Compound & Symmetry & Case & Theory & Result \\
\hline
Ta$_{3}$V$_{7}$Si$_{6}$ & No. 189 & - & r2SCAN & largest atomic moment 1.13 μB; magnetisation 0.17 T; size of the spin polarisation at Fermi level 13 %; lead of parallel spins over the best other order 11 meV per magnetic atom \\
La$_{2}$(CN$_{2}$)$_{3}$ & No. 12 & - & HSE06 & theoretical band gap 3.80 eV \\
1:2 ordered perovskite barium calcium tantalate & - & - & HSE06 & volume 14.7 Å³/atom \\
Mg$_{7}$GeSb$_{8}$F$_{40}$ & No. 1 & - & r2SCAN & density 4.16 g/cm³; energy above competing phases 59 meV/atom; cohesive energy 4.20 eV/atom \\
Mg$_{3}$MoO$_{6}$ & No. 146 & - & G₀W₀@r2SCAN (with r2SCAN's spin-orbit coupling added) & theoretical least direct gap by G0W0 with spin-orbit coupling 4.64 eV; theoretical excess of the least direct gap over the band gap by G0W0 with spin-orbit coupling 0.16 eV \\
BaPb$_{7}$Zr$_{4}$Ti$_{4}$O$_{24}$(113) & No. 42 & - & r2SCAN & surface energy 1.10 J/m2 \\
hexagonal gadolinium(III) chloride & - & - & an estimate of Ce³⁺'s light (r2SCAN+U ΔSCF and a learned potential's force constants, scaled to measurement) & estimated energy of Ce³⁺'s 5d-4f emission 3.83 eV \\
Y$_{11}$Pd$_{4}$Cd$_{9}$ & No. 65 & V$_{\mathrm{Cd}}^{×}$, Cd-rich & r2SCAN & defect formation energy 1.74 eV \\